[optB88-vdW] Ti4SbN2S [P-6m2]: density of states N(E) averaged over approximately E_F ± 0.2 eV = 0.523 states/eV per atom
[PBEsol] Pd3Se2 [R32]: density of states N(E) averaged over approximately E_F ± 0.2 eV = 0.352 states/eV per atom, Hill-averaged shear modulus G_H = 35.09 GPa, isotropic Young's modulus in the Voigt–Reuss–Hill (VRH) scheme = 95.02 GPa, elastic stiffness constant C11 = 167.0 GPa, elastic stiffness constant C12 = 108.9 GPa, elastic stiffness constant C13 = 66.68 GPa
[LDA] Hf8CN [Fm-3m], at the lattice parameters of Ti8CN: density of states N(E) averaged over approximately E_F ± 0.2 eV = 0.716 states/eV per atom
[r2SCAN] TiMo2SiC4 [P3m1]: density of states N(E) averaged over approximately E_F ± 0.2 eV = 0.226 states/eV per atom
[HSE06] Cd2Sn2SeTe3 [R3m], at the lattice parameters of Sn2Ge2SeTe3: density of states N(E) averaged over approximately E_F ± 0.2 eV = 0.130 states/eV per atom
[optB88-vdW] zinc-blende cobalt mononitride: density of states N(E) averaged over approximately E_F ± 0.2 eV = 0.749 states/eV per atom, mean magnitude of the group velocity on the Fermi surface = 4.843 10⁵ m/s
[PBEsol+SOC] CuIr2Nb [P4/mmm]: density of states N(E) averaged over approximately E_F ± 0.2 eV = 0.250 states/eV per atom
[rVV10] Pt3TeSe5 [R3]: density of states N(E) averaged over approximately E_F ± 0.2 eV = 0.286 states/eV per atom
[HSE06] Sn2GaO [R3m]: density of states N(E) averaged over approximately E_F ± 0.2 eV = 0.368 states/eV per atom, mean magnitude of the group velocity on the Fermi surface = 8.495 10⁵ m/s
[BEEF-vdW] B11 TiAg [P4/nmm], +0.8% uniaxial strain along [110]: density of states N(E) averaged over approximately E_F ± 0.2 eV = 0.548 states/eV per atom, mean magnitude of the group velocity on the Fermi surface = 3.554 10⁵ m/s, elastic strain energy = 0.074 meV/atom, tension-positive uniaxial stress = 0.381 GPa
[optB88-vdW] HfTi2Hg3 [P4/mmm]: density of states N(E) averaged over approximately E_F ± 0.2 eV = 0.766 states/eV per atom
[PBEsol] Sn2Rh2Sr [I4/mmm]: density of states N(E) averaged over approximately E_F ± 0.2 eV = 0.397 states/eV per atom, Hill-averaged shear modulus G_H = 38.55 GPa, isotropic Young's modulus in the Voigt–Reuss–Hill (VRH) scheme = 100.7 GPa, elastic stiffness constant C11 = 132.7 GPa, elastic stiffness constant C12 = 69.11 GPa, elastic stiffness constant C13 = 62.72 GPa
[PBEsol] IrSi2 [Pnnm]: density of states N(E) averaged over approximately E_F ± 0.2 eV = 0.330 states/eV per atom, Hill-averaged shear modulus G_H = 86.50 GPa, isotropic Young's modulus in the Voigt–Reuss–Hill (VRH) scheme = 224.5 GPa, Poisson's ratio ν_H in the Hill approximation = 0.297, polycrystalline P-wave velocity = 5.791 km/s, aggregate shear-wave velocity V_S = 3.109 km/s
[HSE06] Ba3InO [Pm-3m]: density of states N(E) averaged over approximately E_F ± 0.2 eV = 0.894 states/eV per atom
[HSE06] FeRuZrSc [F-43m], (001)-plane biaxial strain: -1.5%: density of states N(E) averaged over approximately E_F ± 0.2 eV = 0.374 states/eV per atom, mean magnitude of the group velocity on the Fermi surface = 7.336 10⁵ m/s, elastic strain energy = 8.224 meV/atom, average in-plane normal stress (+ tensile, − compressive) = -5.675 GPa
[vdW-DF2] Pb2CuP3 [Imm2]: density of states N(E) averaged over approximately E_F ± 0.2 eV = 0.272 states/eV per atom